First-principles data

| compound | space group | system | theory | remark | result |
|---|---|---|---|---|---|
| WSi2 | I4/mmm, no. 139 | freestanding 0.45 nm thick membrane with (110) surface orientation, made, 2 atomic layers, 300 K, current along [1-1-1] | RPBE on rescaled r²SCAN geometries | not checked against measurements | ballistic conductance per unit width 5.56 G₀/nm; specific ballistic conductance G_b/A 0.939 ×10¹⁵ S/m²; per-area ballistic conductance ratio (G/A)/(G/A)_bulk 5.89; σ/σ_bulk in the constant relaxation time approximation with τ = τ_bulk 3.34 |
| Cu | Fm-3m, no. 225 | freestanding 5.01 nm thick membrane with (100) surface orientation, made, 28 atomic layers, 300 K, current along [001] | PBEsol on rescaled r²SCAN geometries | not checked against measurements | Sharvin conductance per width G_Sh/W at a Fermi-level offset of -0.2 eV 68.1 G₀/nm; Sharvin conductance per width G_Sh/W at a Fermi-level offset of -0.1 eV 69.2 G₀/nm; Sharvin conductance per width G_Sh/W at a Fermi-level offset of +0.1 eV 71.5 G₀/nm; Sharvin conductance per width G_Sh/W at a Fermi-level offset of +0.2 eV 71.6 G₀/nm |
| RuAl | Pm-3m, no. 221 | freestanding 1.05 nm thick membrane with (110) surface orientation, made, 5 atomic layers, with 7.9 F atoms/nm² adsorbed in an ordered layer on the top face, 300 K, current along [1-10] | RPBE on rescaled r²SCAN geometries | not checked against measurements; functionals differ widely on its moments | Sharvin conductance per width G_Sh/W at a Fermi-level offset of -0.2 eV 11.7 G₀/nm; Sharvin conductance per width G_Sh/W at a Fermi-level offset of -0.1 eV 11.6 G₀/nm; Sharvin conductance per width G_Sh/W at a Fermi-level offset of +0.1 eV 8.36 G₀/nm; Sharvin conductance per width G_Sh/W at a Fermi-level offset of +0.2 eV 7.52 G₀/nm |
| Pt | Fm-3m | free-standing 1.13 nm thick (111) film, 5 atomic layers, 300 K, current along [10-1] | PBEsol + non-self-consistent spin-orbit coupling | not checked against measurements | ballistic conductance per unit width 22.9 G₀/nm; specific ballistic conductance G_b/A 1.57 ×10¹⁵ S/m²; per-area ballistic conductance ratio (G/A)/(G/A)_bulk 0.889; σ/σ_bulk in the constant relaxation time approximation with τ = τ_bulk 0.725 |
| CoSi2 | Fm-3m, no. 225 | freestanding 0.71 nm thick membrane with (100) surface orientation, made, 5 atomic layers, both faces Si-terminated, with 7.1 H atoms/nm² adsorbed in an ordered layer on the top face, 300 K, current along [001] | PBEsol on rescaled r²SCAN geometries | not checked against measurements | Sharvin conductance per width G_Sh/W at a Fermi-level offset of -0.2 eV 7.05 G₀/nm; Sharvin conductance per width G_Sh/W at a Fermi-level offset of -0.1 eV 6.62 G₀/nm; Sharvin conductance per width G_Sh/W at a Fermi-level offset of +0.1 eV 6.83 G₀/nm; Sharvin conductance per width G_Sh/W at a Fermi-level offset of +0.2 eV 7.31 G₀/nm |
| Co | Fm-3m, no. 225 | freestanding 0.49 nm thick membrane with (110) surface orientation, made, 4 atomic layers, 300 K, current along [001] | RPBE on rescaled PBEsol geometries | not checked against measurements | ballistic conductance per unit width 8.36 G₀/nm; specific ballistic conductance G_b/A 1.29 ×10¹⁵ S/m²; per-area ballistic conductance ratio (G/A)/(G/A)_bulk 0.785; σ/σ_bulk in the constant relaxation time approximation with τ = τ_bulk 0.808; G↑/(G↑ + G↓) in the ballistic limit (↑ = majority spin) 38 % |
| Ag | Fm-3m | free-standing 1.23 nm thick (100) film, 6 atomic layers, 300 K, current along [001] | RPBE on rescaled r²SCAN geometries | not checked against measurements | Sharvin conductance per width G_Sh/W at a Fermi-level offset of -0.2 eV 12.5 G₀/nm; Sharvin conductance per width G_Sh/W at a Fermi-level offset of -0.1 eV 12.4 G₀/nm; Sharvin conductance per width G_Sh/W at a Fermi-level offset of +0.1 eV 12.4 G₀/nm; Sharvin conductance per width G_Sh/W at a Fermi-level offset of +0.2 eV 12.8 G₀/nm |
| IrAl | Pm-3m, no. 221 | freestanding 0.78 nm thick membrane with (111) surface orientation, made, 9 atomic layers, both faces Al-terminated, 300 K, current along [1-21] | PBEsol + non-self-consistent spin-orbit coupling on rescaled r²SCAN geometries | not checked against measurements | Sharvin conductance per width G_Sh/W at a Fermi-level offset of -0.2 eV 5.16 G₀/nm; Sharvin conductance per width G_Sh/W at a Fermi-level offset of -0.1 eV 4.90 G₀/nm; Sharvin conductance per width G_Sh/W at a Fermi-level offset of +0.1 eV 5.50 G₀/nm; Sharvin conductance per width G_Sh/W at a Fermi-level offset of +0.2 eV 5.75 G₀/nm |
| TiSi2 | Fddd, no. 70 | freestanding 1.85 nm thick membrane with (010) surface orientation, made, with a the shortest axis and c the longest, 27 atomic layers, both faces Si-terminated and cut 0.72 Å above the next Ti layer, 300 K, current along [100] | PBEsol on rescaled r²SCAN geometries | not checked against measurements | Sharvin conductance per width G_Sh/W at a Fermi-level offset of -0.2 eV 14.7 G₀/nm; Sharvin conductance per width G_Sh/W at a Fermi-level offset of -0.1 eV 14.3 G₀/nm; Sharvin conductance per width G_Sh/W at a Fermi-level offset of +0.1 eV 11.5 G₀/nm; Sharvin conductance per width G_Sh/W at a Fermi-level offset of +0.2 eV 10.8 G₀/nm |
| Mo | Im-3m | free-standing 1.12 nm thick (110) film, 5 atomic layers, with 7.1 N atoms/nm² adsorbed in an ordered layer on the top face, 300 K, current along [1-1-1] | PBEsol on rescaled r²SCAN geometries | not checked against measurements | ballistic conductance per unit width 14.1 G₀/nm; specific ballistic conductance G_b/A 0.987 ×10¹⁵ S/m²; per-area ballistic conductance ratio (G/A)/(G/A)_bulk 0.764; σ/σ_bulk in the constant relaxation time approximation with τ = τ_bulk 0.526; ballistic conductance normalized to the clean-film value in the same crystallographic direction 0.694 |
| Rh | Fm-3m | free-standing 1.32 nm thick (111) film, 6 atomic layers, 300 K, current along [1-21] | PBEsol on rescaled r²SCAN geometries | not checked against measurements; functionals differ widely on its moments | ballistic conductance per unit width 31.9 G₀/nm; specific ballistic conductance G_b/A 1.89 ×10¹⁵ S/m²; per-area ballistic conductance ratio (G/A)/(G/A)_bulk 0.813; σ/σ_bulk in the constant relaxation time approximation with τ = τ_bulk 0.642 |
| CoSi | P2_13, no. 198 | freestanding 0.44 nm thick membrane with (100) surface orientation, made, 8 atomic layers, both faces Co/Si-terminated and cut 0.87 Å above the next Co/Si layer, 300 K, current along the more conductive in-plane <100> axis | r2SCAN meta-GGA | not checked against measurements; the relaxation wasn't fully converged; magnetic here, unlike the bulk, perhaps spuriously; functionals differ widely on its moments | Sharvin conductance per width G_Sh/W at a Fermi-level offset of -0.2 eV 3.94 G₀/nm; Sharvin conductance per width G_Sh/W at a Fermi-level offset of -0.1 eV 3.87 G₀/nm; Sharvin conductance per width G_Sh/W at a Fermi-level offset of +0.1 eV 3.43 G₀/nm; Sharvin conductance per width G_Sh/W at a Fermi-level offset of +0.2 eV 3.32 G₀/nm |
| MoP | P-6m2, no. 187 | freestanding 0.84 nm thick membrane with (10-10) surface orientation, made, 6 atomic layers, unlike faces with the top one P-terminated, with 9.7 Cl atoms/nm² adsorbed in an ordered layer on the top face, 300 K, current along [0001] | PBEsol on rescaled r²SCAN geometries | not checked against measurements; the adsorbed atoms are so close that they probably repel and overlap | Sharvin conductance per width G_Sh/W at a Fermi-level offset of -0.2 eV 7.59 G₀/nm; Sharvin conductance per width G_Sh/W at a Fermi-level offset of -0.1 eV 8.14 G₀/nm; Sharvin conductance per width G_Sh/W at a Fermi-level offset of +0.1 eV 7.10 G₀/nm; Sharvin conductance per width G_Sh/W at a Fermi-level offset of +0.2 eV 6.07 G₀/nm |
| NiSi | Pnma, no. 62 | freestanding 0.77 nm thick membrane with (100) surface orientation, made, 12 atomic layers, both faces Si-terminated and cut 0.87 Å above the next Ni layer, with 5.4 F atoms/nm² adsorbed in an ordered layer on the top face, 300 K, current along [001] | r2SCAN meta-GGA | not checked against measurements | Sharvin conductance per width G_Sh/W at a Fermi-level offset of -0.2 eV 4.22 G₀/nm; Sharvin conductance per width G_Sh/W at a Fermi-level offset of -0.1 eV 4.14 G₀/nm; Sharvin conductance per width G_Sh/W at a Fermi-level offset of +0.1 eV 4.36 G₀/nm; Sharvin conductance per width G_Sh/W at a Fermi-level offset of +0.2 eV 3.59 G₀/nm |
| W | Im-3m, no. 229 | freestanding 0.67 nm thick membrane with (110) surface orientation, made, 3 atomic layers, 300 K, current along [1-1-1] | PBEsol on rescaled r²SCAN geometries | not checked against measurements | Sharvin conductance per width G_Sh/W at a Fermi-level offset of -0.2 eV 14.0 G₀/nm; Sharvin conductance per width G_Sh/W at a Fermi-level offset of -0.1 eV 13.6 G₀/nm; Sharvin conductance per width G_Sh/W at a Fermi-level offset of +0.1 eV 12.3 G₀/nm; Sharvin conductance per width G_Sh/W at a Fermi-level offset of +0.2 eV 12.4 G₀/nm |
| Ru | P63/mmc | free-standing 0.64 nm thick (0001) film, 3 atomic layers, with 7.9 O atoms/nm² adsorbed in an ordered layer on the top face, 300 K, current along [11-20] | PBEsol on rescaled r²SCAN geometries | not checked against measurements | Sharvin conductance per width G_Sh/W at a Fermi-level offset of -0.2 eV 9.64 G₀/nm; Sharvin conductance per width G_Sh/W at a Fermi-level offset of -0.1 eV 10.1 G₀/nm; Sharvin conductance per width G_Sh/W at a Fermi-level offset of +0.1 eV 10.7 G₀/nm; Sharvin conductance per width G_Sh/W at a Fermi-level offset of +0.2 eV 9.47 G₀/nm |
| NiAl | Pm-3m, no. 221 | freestanding 1.86 nm thick membrane with (100) surface orientation, made, 13 atomic layers, both faces Al-terminated, 300 K, current along [010] | PBEsol on rescaled r²SCAN geometries | not checked against measurements | ballistic conductance per unit width 23.7 G₀/nm; specific ballistic conductance G_b/A 0.988 ×10¹⁵ S/m²; per-area ballistic conductance ratio (G/A)/(G/A)_bulk 0.993; σ/σ_bulk in the constant relaxation time approximation with τ = τ_bulk 0.947 |
| Al3Sc | Pm-3m, no. 221 | freestanding 0.72 nm thick membrane with (110) surface orientation, made, 5 atomic layers, both faces Al-terminated, with 4.2 H atoms/nm² adsorbed in an ordered layer on the top face, 300 K, current along [001] | r2SCAN meta-GGA | not checked against measurements | Sharvin conductance per width G_Sh/W at a Fermi-level offset of -0.2 eV 5.79 G₀/nm; Sharvin conductance per width G_Sh/W at a Fermi-level offset of -0.1 eV 6.38 G₀/nm; Sharvin conductance per width G_Sh/W at a Fermi-level offset of +0.1 eV 6.34 G₀/nm; Sharvin conductance per width G_Sh/W at a Fermi-level offset of +0.2 eV 5.90 G₀/nm |
| Ir | Fm-3m, no. 225 | freestanding 1.78 nm thick membrane with (111) surface orientation, made, 8 atomic layers, with 7.8 F atoms/nm² adsorbed in an ordered layer on the top face, 300 K, current along [10-1] | r2SCAN meta-GGA | not checked against measurements | ballistic conductance per unit width 32.6 G₀/nm; specific ballistic conductance G_b/A 1.42 ×10¹⁵ S/m²; per-area ballistic conductance ratio (G/A)/(G/A)_bulk 0.709; σ/σ_bulk in the constant relaxation time approximation with τ = τ_bulk 0.522; ballistic conductance normalized to the clean-film value in the same crystallographic direction 0.818 |
| TaP | I41md | free-standing 1.16 nm thick (100) film, 7 atomic layers, 300 K, current along [010] | RPBE on rescaled r²SCAN geometries | not checked against measurements | ballistic conductance per unit width 3.24 G₀/nm; specific ballistic conductance G_b/A 0.214 ×10¹⁵ S/m²; per-area ballistic conductance ratio (G/A)/(G/A)_bulk 4.25; σ/σ_bulk in the constant relaxation time approximation with τ = τ_bulk 2.58; G↑/(G↑ + G↓) in the ballistic limit (↑ = majority spin) 51 % |
| Al | Fm-3m, no. 225 | freestanding 1.84 nm thick membrane with (111) surface orientation, made, 8 atomic layers, 300 K, current along [10-1] | PBEsol on rescaled r²SCAN geometries | not checked against measurements | Sharvin conductance per width G_Sh/W at a Fermi-level offset of -0.2 eV 28.6 G₀/nm; Sharvin conductance per width G_Sh/W at a Fermi-level offset of -0.1 eV 29.2 G₀/nm; Sharvin conductance per width G_Sh/W at a Fermi-level offset of +0.1 eV 28.7 G₀/nm; Sharvin conductance per width G_Sh/W at a Fermi-level offset of +0.2 eV 28.6 G₀/nm |
| Au | Fm-3m | free-standing 0.71 nm thick (111) film, 3 atomic layers, 300 K, current along [1-21] | PBEsol on rescaled r²SCAN geometries | not checked against measurements | Sharvin conductance per width G_Sh/W at a Fermi-level offset of -0.2 eV 7.79 G₀/nm; Sharvin conductance per width G_Sh/W at a Fermi-level offset of -0.1 eV 8.20 G₀/nm; Sharvin conductance per width G_Sh/W at a Fermi-level offset of +0.1 eV 8.44 G₀/nm; Sharvin conductance per width G_Sh/W at a Fermi-level offset of +0.2 eV 8.38 G₀/nm |
| CoAl | Pm-3m, no. 221 | freestanding 1.22 nm thick membrane with (111) surface orientation, made, 15 atomic layers, both faces Al-terminated, 300 K, current along [1-21] | DFT (PBEsol) | not checked against measurements | Sharvin conductance per width G_Sh/W at a Fermi-level offset of -0.2 eV 9.89 G₀/nm; Sharvin conductance per width G_Sh/W at a Fermi-level offset of -0.1 eV 9.87 G₀/nm; Sharvin conductance per width G_Sh/W at a Fermi-level offset of +0.1 eV 7.70 G₀/nm; Sharvin conductance per width G_Sh/W at a Fermi-level offset of +0.2 eV 7.28 G₀/nm |
| Pd2Si | P-62m, no. 189 | freestanding 0.9 nm thick membrane with (0001) surface orientation, made, 5 atomic layers, both faces Pd/Si-terminated and cut 1.75 Å above the next Pd/Si layer, 300 K, current along [1-100] | r2SCAN meta-GGA | not checked against measurements | Sharvin conductance per width G_Sh/W at a Fermi-level offset of -0.2 eV 4.73 G₀/nm; Sharvin conductance per width G_Sh/W at a Fermi-level offset of -0.1 eV 3.55 G₀/nm; Sharvin conductance per width G_Sh/W at a Fermi-level offset of +0.1 eV 4.31 G₀/nm; Sharvin conductance per width G_Sh/W at a Fermi-level offset of +0.2 eV 4.31 G₀/nm |